| crystal | case | method | remark | lower limit of the base-10 logarithm of the rate of uptake on TiN(100) relative to that on SiO2 at 150 °C | upper estimate of the log10 relative uptake rate, TiN (100) versus SiO2, at 150 °C |
|---|---|---|---|---|---|
| clean TiN(100) versus amorphous SiO2 with a surface OH density of 4.1 per nm² | initial uptake of (2,4-dimethylpentadienyl)(ethylcyclopentadienyl)ruthenium after the inhibitor acetylacetone (enol) (100 Pa; a layer with a one-molecule gap in each cell wherever it stays), P_prec = 10 Pa | transition-state theory on r²SCAN+rVV10 (no better than guessing on published processes) | this method missed its lab check on sticking probabilities; first steps on ideal surfaces, not a film's selectivity; one patch of a glass that a learned potential made; the limits are for a further step that takes 1 s or no time; the slab has a lower form; this approach missed its lab check on selectivity; uptake on SiO2 is rough; uptake on TiN(100) may be too low | -58.2 | -50.5 |